Computed values

When a neutral Pt vacancy in Pt2AgGa2 in P4/mbm (30-atom cell, from the pure elements) is calculated with PET-OMAD-S (machine-learned potential), the energy of formation is 1.4 eV. We ran r2SCAN on the point defect V_O⁰ (site 1 of 3) in La₂MnNiO₆ in P2₁/c (40-atom cell, μi = μi(pure element)) and found that its energy of formation is 4.2 eV. We ran r2SCAN+D3(BJ)-ATM on the point defect V_In⁰ (site 1 of 2) in ScInGaN₃ in C2 (36-atom cell, μi = μi(pure element)) and found that its energy of formation is 5.2 eV. We ran r2SCAN on the point defect V_Sn⁰ (5-fold site) in Ba₂Ag₄InSn₃ in P4̄m2 (30-atom cell, μi = μi(pure element)) and found that its energy of formation is 1.6 eV. When the point defect Pᵢ⁰ in Al₅P₄Sb in Cm (30-atom cell, μi = μi(pure element)) is calculated with MACE-MPA-0 (machine-learned potential), the energy of formation is 2.2 eV. We ran BEEF-vdW on a neutral Hf vacancy in HfZrNb2N4 in P3m1 (32-atom cell, from the pure elements) (remark: doubtful: it includes the strain energy of another functional's geometry) and found that its energy of formation is 2.6 eV. When the point defect Rh_Si⁰ in YRh₄Si₂ in P4₂/mnm (28-atom cell, μi = μi(pure element)) is calculated with HSE06 (remark: doubtful: it includes the strain energy of another functional's geometry), the energy of formation is 3.0 eV. We ran MS0 on the point defect V_Sb⁰ (site 4 of 4) in In₈PAs₃Sb₄ in Pm (32-atom cell, μi = μi(pure element)) (remark: doubtful: it includes the strain energy of another functional's geometry) and found that its energy of formation is 2.3 eV. We ran r2SCAN+SOC on the point defect Sn_Cu⁰ (site 1 of 4) in PdAgCu₄Sn₂ in Pm (32-atom cell, μi = μi(pure element)) (remark: doubtful: it includes the strain energy of another functional's geometry) and found that its energy of formation is 0.9 eV. When the point defect V_Ti⁰ (site 2 of 6) in Ti₆PtNiSi₈ in Pm (32-atom cell, μi = μi(pure element)) is calculated with PET-MAD-S 1.6 (machine-learned potential), the energy of formation is 3.1 eV. We ran r2SCAN+rVV10 on the point defect Oᵢ⁰ in BaSr₂O in Fd3̄m (32-atom cell, μi = μi(pure element)) (remark: doubtful: the cells may be in different spin or electronic states, so their differences needn't come from the stated change) and found that its energy of formation is -6.4 eV. We ran PBEsol on the point defect Cd_Te⁰ (site 1 of 5) in MgCd₅STe₅ in P3m1 (36-atom cell, μi = μi(pure element)) (remark: doubtful) and found that its energy of formation is 3.0 eV. We ran SevenNet-l3i5 (machine-learned potential) on the point defect V_Nb⁰ (next to 13 Nb and 1 Rh) in Nb₈Rh in I4/mmm (27-atom supercell, Rh-rich conditions) and found that its energy of formation is 2.4 eV. We ran PBEsol on the point defect V_Ga⁰ (site 3 of 3) in Ga₅N₂As₃ in C2 (30-atom cell, μi = μi(pure element)) and found that its energy of formation is 3.3 eV. When the point defect V_Ta⁰ in TiTa₂Mo₃ in P4/mmm (24-atom cell, μi = μi(pure element)) is calculated with PET-OMat-S (machine-learned potential), the energy of formation is 4.3 eV. We ran LDA on a neutral Si vacancy (next to 1 Ge, 1 Si and 2 Sn) in Si2GeSn in Imm2 (32-atom cell, from the pure elements) (remark: doubtful: it includes the strain energy of another functional's geometry) and found that its energy of formation is 1.5 eV. We ran MACE-MPA-0 (machine-learned potential) on the point defect V_O⁰ (next to 1 Cd, 3 Mg and 2 Zn) in Mg₂CdZnO₄ in P4/mmm (32-atom cell, μi = μi(pure element)) and found that its energy of formation is 4.7 eV. We ran PBEsol on the point defect V_Au⁰ in BaAu₃Ga₂ in P6/mmm (36-atom cell, μi = μi(pure element)) and found that its energy of formation is 0.9 eV. We ran r2SCAN on the point defect V_Sc⁰ (next to 2 P, 1 S and 3 Se) in Sc₄PSe₂S in P2/m (32-atom cell, μi = μi(pure element)) and found that its energy of formation is 2.0 eV. We ran HSE06 on the point defect V_Ti⁰ in TiMo₇ in P4/mmm (32-atom supercell, Mo-rich conditions) (remark: doubtful: it includes the strain energy of another functional's geometry) and found that its energy of formation is 4.2 eV. We ran r2SCAN on the point defect Y_Zn⁰ in YScZnIn in F4̄3m (32-atom cell, μi = μi(pure element)) and found that its energy of formation is 1.3 eV. We ran PBEsol on the point defect V_Co⁰ (site 1 of 3) in Co₆NiSi₇ in C2/m (28-atom cell, μi = μi(pure element)) and found that its energy of formation is 0.9 eV. When a neutral Zn-on-Cd antisite in MgCd6ZnSe8 in I-4m2 (32-atom cell, from the pure elements) is calculated with PBEsol, the energy of formation is -0.1 eV. We ran PET-OMat-S (machine-learned potential) on a neutral Sr interstitial in Sr2Ga2Ge in C2/m (30-atom cell, from the pure elements) and found that its energy of formation is 1.8 eV.